Simulation summary

We ran r²SCAN+rVV10 on PtSn2Nb2S10 (Cm) and found that its calculated band-gap energy is 0.15 eV.